Calculated properties

[DFT-r2SCAN] double perovskite Ba₂CaTeO₆, hole self-trapping: energy gain upon self-trapping = 0.47 eV, level position above the VBM = 1.78 eV, distortion energy E_dist = 1.31 eV
[DFT-r2SCAN] FeCo3 [P4/mmm], (100) surface, ending in half a plane of Co over FeCo: workfunction = 4.5 eV
[r2SCAN with HSE06 band edges] SrCuScSe₃ [P2₁/m], Zr-on-Sc substitution (ZrSc): number of unpaired electrons in the +1 charge state = 0.00, number of unpaired electrons in the 0 charge state = 1
[DFT-r2SCAN] monoclinic ZrO2 [P21/c], La on Zr's site next to N on O's site: (3+/+) defect level above the top of the valence band = 0.83 eV, (+/0) defect level above the top of the valence band = 1.41 eV, (0/2−) defect level above the top of the valence band = 1.51 eV
[DFT-r2SCAN] α-zinc metaphosphate [C2/c], (110)-oriented surface, outermost layer O, subsurface ZnO: specific surface energy = 0.6 J/m^2
[r2SCAN with HSE06 band edges] Bi₃InMo₂O₁₂ [C2/c], vanadium-on-In substitution: number of unpaired electrons in the +2 charge state = 0.00, number of unpaired electrons in the +1 charge state = 1, number of unpaired electrons in the 0 charge state = 2
[DFT-r2SCAN] YCuSe2 [C2/m], (201) surface, ending in CuSe over Y, from the bulk band edges: electron affinity χ = 3.2 eV
[DFT-HSE06] cubic scandium oxide [Ia-3], N–vacancy defect pair (NO–VSc): pair binding energy ((N_O-Va_Sc)⁴⁺ formed from N_O⁴⁺ + Va_Sc⁰, energy released on pairing) = 5.01 eV, pair binding energy ((N_O-Va_Sc)²⁺ formed from N_O²⁺ + Va_Sc⁰, energy released on pairing) = 5.40 eV, pair binding energy ((N_O-Va_Sc)⁺ formed from N_O⁺ + Va_Sc⁰, energy released on pairing) = 4.96 eV, pair binding energy ((N_O-Va_Sc)⁰ formed from N_O⁰ + Va_Sc⁰, energy released on pairing) = 4.37 eV, pair binding energy ((N_O-Va_Sc)³⁻ formed from N_O⁰ + Va_Sc³⁻, energy released on pairing) = 0.17 eV, pair binding energy ((N_O-Va_Sc)⁴⁻ formed from N_O⁻ + Va_Sc³⁻, energy released on pairing) = -1.44 eV
[DFT-r2SCAN] TaW [Pm-3m], (110) surface, ending in TaW over TaW: outward relaxation of surface Ta atoms relative to the slab center = -0.05 Å, outward relaxation of surface W atoms relative to the slab center = -0.06 Å
[r2SCAN+rVV10] C₁₂H₁₀O₂PbS₂ [P2₁/c]: calculated band gap Eg = 1.4 eV
[DFT-HSE06] bixbyite indium oxide, C–Ge defect pair (CO–GeIn): μ_spin(q = +3) = 0 μB
[DFT-r2SCAN] Nb2GeSiSb2 [P-4m2], (101) surface, ending in Sb over Si: workfunction = 4.8 eV
[DFT-HSE06] CaB2C2 [I4/mcm], (101) surface, ending in B over C, from the bulk band edges: ionization energy = 4.6 eV
[r2SCAN with HSE06 band edges] ZrP₂O₇ (zirconium pyrophosphate) [Pnnm], Al-on-Zr substitution (AlZr) (remark: further charges may be stable; The perfect crystal gains by a distortion that a defect or a carrier set off in another calculation, so it is probably unstable at 0 K, and these numbers are for the undistorted form): number of unpaired electrons in the 0 charge state = 1, number of unpaired electrons in the -1 charge state = 0.00
[DFT-HSE06] Cu₂Zn₀.₇₅Mn₀.₂₅SiS₄ [Pmn2₁], disordered solid solution: calculated band gap Eg = 2.7 eV
[r2SCAN with HSE06 band edges] GaAl₂As₃ [Cc], Pm-on-Ga substitution (PmGa), growth conditions most conducive to defect formation: E_f(q = +1, EF = E_VBM) = 2.78 eV, E_f(q = 0, EF = E_VBM) = 2.56 eV, E_f(q = -1, EF = E_VBM) = 4.87 eV, E_f(q = -2, EF = E_VBM) = 7.43 eV